| crystal | space group | case | functional | remark | result |
|---|---|---|---|---|---|
| YZr2N3 | C2/m | - | DFT-r2SCAN | - | ΔE_f -1.9 eV atom⁻¹ |
| Nd2MnGaO6 | P21/c | neutral O vacancy | DFT-r2SCAN | 4f moments left out | vacancy-induced Δμ_tot 0.00 Bohr magnetons |
| Hf3VMn8 | P3m1 | - | DFT-r2SCAN | - | ΔE_f -0.1 eV atom⁻¹ |
| Ba3Ag4Sn4 | Immm | - | DFT-r2SCAN | - | V/N 29 Å^3/atom |